Simulation summary

r2SCAN meta-GGA gives NaCdClBr2 (P2_1/m) a density of 3.902 g/cm^3, a mean NN distance of 2.693 angstrom, a length of lattice vector a of 7.170 angstrom, a lattice parameter b of 4.083 angstrom, a unit-cell edge length c of 9.906 angstrom and a lattice angle β of the conventional cell of 104.0 deg. r2SCAN meta-GGA gives Sn5SiGe2 (Cm) a density of 5.317 g/cm^3, a mean NN distance of 2.592 angstrom, a length of lattice vector a of 16.30 angstrom, a lattice parameter b of 4.370 angstrom, a unit-cell edge length c of 7.595 angstrom and a lattice angle β of the conventional cell of 117.7 deg. r2SCAN meta-GGA predicts that scandium aluminum silicide (ScAlSi) (I4/mmm) has a density of 3.216 g/cm^3, a mean NN distance of 2.695 angstrom, a length of lattice vector a of 3.896 angstrom, a unit-cell edge length c of 13.61 angstrom and an average distance from the Si site to its 9 nearest neighbors of 2.731 angstrom. r2SCAN meta-GGA gives intermetallic NbRh (Pm-3m) a density of 10.14 g/cm^3, a mean NN distance of 2.751 angstrom, a length of lattice vector a of 3.177 angstrom and an average distance from the Nb site to its 8 nearest neighbors of 2.751 angstrom. HSE06 hybrid DFT predicts that Sr2OS (R-3m) has a density of 4.222 g/cm^3, a mean NN distance of 2.745 angstrom, a length of lattice vector a of 3.939 angstrom, a unit-cell edge length c of 19.61 angstrom and an average distance from the Sr site to its 6 nearest neighbors of 2.805 angstrom. r2SCAN meta-GGA predicts that intermetallic VPtAl (F-43m) has a density of 9.042 g/cm^3, a mean NN distance of 2.535 angstrom, a length of lattice vector a of 5.853 angstrom and an average distance from the V site to its 4 nearest neighbors of 2.535 angstrom. r2SCAN meta-GGA predicts that Heusler TiCo2Al (Fm-3m) (+3.6% biaxial strain in the (001) plane) has a density of 6.283 g/cm^3, a mean NN distance of 2.550 angstrom, a shortest Co–neighbor distance in the first coordination shell of 2.550 angstrom, a longest Co–X distance (X = first-shell neighbor) of 2.550 angstrom and an out-of-plane strain normal to (001) of -2.671 %. r2SCAN meta-GGA predicts that intermetallic TiPtAuLi (I-4m2) has a density of 12.28 g/cm^3, a mean NN distance of 2.698 angstrom, a length of lattice vector a of 4.405 angstrom, a unit-cell edge length c of 6.229 angstrom and an average distance from the Li site to its 12 nearest neighbors of 2.837 angstrom. r2SCAN meta-GGA predicts that barium gold arsenide (Ba2AuAs) (Fm-3m) has a density of 7.149 g/cm^3, a mean NN distance of 3.455 angstrom, a length of lattice vector a of 7.978 angstrom and an average distance from the As site to its 8 nearest neighbors of 3.455 angstrom. r2SCAN meta-GGA predicts that intermetallic CoNi3Al8 (Pm-3m) has a density of 4.188 g/cm^3, a mean NN distance of 2.426 angstrom, a length of lattice vector a of 5.633 angstrom, an avg. distance from Co to its 8 NNs of 2.420 angstrom and an avg. distance from Ni to its 8 NNs of 2.446 angstrom. r2SCAN meta-GGA predicts that Hg2GeSiSb4 (I-4) has a density of 6.639 g/cm^3, a mean NN distance of 2.663 angstrom, a length of lattice vector a of 6.352 angstrom, a unit-cell edge length c of 12.26 angstrom and an average distance from the Sb site to its 4 nearest neighbors of 2.722 angstrom. r2SCAN meta-GGA gives titanium molybdenum silicide (Ti3MoSi2) (Fmm2) a density of 5.442 g/cm^3, a mean NN distance of 2.552 angstrom, a length of lattice vector a of 4.952 angstrom, a lattice parameter b of 8.433 angstrom, a unit-cell edge length c of 8.644 angstrom and an avg. distance from Ti to its 15 NNs of 2.953 angstrom. r2SCAN meta-GGA predicts that lanthanum magnesium oxide (La2MgO2) (I4/mmm) has a density of 4.535 g/cm^3, a mean NN distance of 2.667 angstrom, a length of lattice vector a of 4.192 angstrom, a unit-cell edge length c of 13.92 angstrom and an average distance from the Mg site to its 22 nearest neighbors of 4.032 angstrom. DFT (PBEsol) gives iron copper nitride (FeCuN) (P4/nmm) a density of 7.700 g/cm^3, a mean NN distance of 1.945 angstrom, a length of lattice vector a of 2.737 angstrom, a unit-cell edge length c of 7.681 angstrom and an average distance from the N site to its 4 nearest neighbors of 1.942 angstrom. DFT (PBEsol) gives SrCaRu4P4 (Cmmm) a density of 6.593 g/cm^3, a mean NN distance of 2.488 angstrom, a length of lattice vector a of 5.710 angstrom, a lattice parameter b of 10.12 angstrom, a unit-cell edge length c of 5.714 angstrom and an avg. distance from Sr to its 16 NNs of 3.211 angstrom. r2SCAN meta-GGA gives Hg4S2SeTe (I-42m) a density of 7.647 g/cm^3, a mean NN distance of 2.632 angstrom, a length of lattice vector a of 6.154 angstrom, a unit-cell edge length c of 12.30 angstrom and an average distance from the Hg site to its 4 nearest neighbors of 2.667 angstrom. r2SCAN meta-GGA predicts that CuAuZnPbSe4 (I-4) has a density of 6.960 g/cm^3, a mean NN distance of 2.474 angstrom, a length of lattice vector a of 5.900 angstrom, a unit-cell edge length c of 11.64 angstrom and an average distance from the Pb site to its 4 nearest neighbors of 2.754 angstrom. r2SCAN meta-GGA predicts that intermetallic NbCo4Al5 (P4/mmm) has a density of 6.255 g/cm^3, a mean NN distance of 2.486 angstrom, a length of lattice vector a of 2.831 angstrom, a unit-cell edge length c of 15.35 angstrom and an average distance from the Co site to its 8 nearest neighbors of 2.450 angstrom. r2SCAN meta-GGA predicts that Mg4TeSe3 (P6_3mc) has a density of 3.432 g/cm^3, a mean NN distance of 2.602 angstrom, a length of lattice vector a of 8.611 angstrom, a unit-cell edge length c of 6.959 angstrom, an avg. distance from Te to its 4 NNs of 2.768 angstrom and an avg. distance from Se to its 4 NNs of 2.584 angstrom. r2SCAN meta-GGA gives In4PAs2Sb (P-42m) a density of 5.383 g/cm^3, a mean NN distance of 2.637 angstrom, a length of lattice vector a of 6.174 angstrom, a unit-cell edge length c of 6.165 angstrom and an average distance from the In site to its 4 nearest neighbors of 2.674 angstrom. HSE06 hybrid DFT predicts that Cs3KBeBi2 (R3m) has a density of 4.044 g/cm^3, a mean NN distance of 3.179 angstrom, a length of lattice vector a of 6.503 angstrom, a unit-cell edge length c of 29.08 angstrom, an avg. distance from Cs to its 11 NNs of 4.201 angstrom and an avg. distance from K to its 11 NNs of 4.304 angstrom. r2SCAN meta-GGA predicts that lithium indium yttrium selenide (Li2InYSe4) (P2/m) has a density of 4.929 g/cm^3, a mean NN distance of 2.793 angstrom, a length of lattice vector a of 6.905 angstrom, a lattice parameter b of 3.995 angstrom, a unit-cell edge length c of 6.908 angstrom and a lattice angle β of the conventional cell of 109.4 deg. r2SCAN meta-GGA predicts that Co2Pd3Pt3 (Fmmm) has a density of 14.79 g/cm^3, a mean NN distance of 2.727 angstrom, a length of lattice vector a of 7.713 angstrom, a lattice parameter b of 7.714 angstrom, a unit-cell edge length c of 7.716 angstrom and an avg. distance from Pt to its 12 NNs of 2.727 angstrom. r2SCAN meta-GGA gives Ga4P3As (P-43m) a density of 4.452 g/cm^3, a mean NN distance of 2.376 angstrom, a length of lattice vector a of 5.503 angstrom and an average distance from the As site to its 4 nearest neighbors of 2.424 angstrom. r2SCAN meta-GGA predicts that W4Rh (I4/mmm) has a density of 17.83 g/cm^3, a mean NN distance of 2.705 angstrom, a length of lattice vector a of 3.171 angstrom, a unit-cell edge length c of 15.52 angstrom and an average distance from the Rh site to its 14 nearest neighbors of 2.913 angstrom. HSE06 hybrid DFT predicts that Rb3SeO4F (P-43m) has a density of 3.554 g/cm^3, a mean NN distance of 2.204 angstrom, a length of lattice vector a of 5.804 angstrom and an average distance from the Rb site to its 6 nearest neighbors of 2.913 angstrom. HSE06 hybrid DFT gives NaAgCdSiTe4 (I-4) a density of 4.852 g/cm^3, a mean NN distance of 2.667 angstrom, a length of lattice vector a of 6.831 angstrom, a unit-cell edge length c of 11.47 angstrom and an average distance from the Cd site to its 4 nearest neighbors of 2.853 angstrom. r2SCAN meta-GGA predicts that Ti3Cu4Si2 (P-62m) has a density of 6.203 g/cm^3, a mean NN distance of 2.405 angstrom, a length of lattice vector a of 6.061 angstrom, a unit-cell edge length c of 3.819 angstrom and an average distance from the Si site to its 9 nearest neighbors of 2.533 angstrom. r2SCAN meta-GGA gives LaAu5 (P6/mmm) a density of 14.74 g/cm^3, a mean NN distance of 2.878 angstrom, a length of lattice vector a of 5.561 angstrom, a unit-cell edge length c of 4.726 angstrom and a d_avg (Au site to first-shell neighbours) of 2.831 angstrom. r2SCAN meta-GGA predicts that intermetallic BaNaMg2In2 (P-3m1) has a density of 3.956 g/cm^3, a mean NN distance of 3.141 angstrom, a length of lattice vector a of 5.085 angstrom, a unit-cell edge length c of 8.221 angstrom and an average distance from the Na site to its 12 nearest neighbors of 3.328 angstrom. r2SCAN meta-GGA gives SnPo (F-43m) a density of 5.623 g/cm^3, a mean NN distance of 3.156 angstrom, a length of lattice vector a of 7.288 angstrom and an average distance from the Sn site to its 4 nearest neighbors of 3.156 angstrom. r2SCAN meta-GGA predicts that TaRu3Al2 (Cmmm) has a density of 10.55 g/cm^3, a mean NN distance of 2.615 angstrom, a length of lattice vector a of 4.309 angstrom, a lattice parameter b of 12.77 angstrom, a unit-cell edge length c of 3.079 angstrom and an average distance from the Ta site to its 8 nearest neighbors of 2.648 angstrom.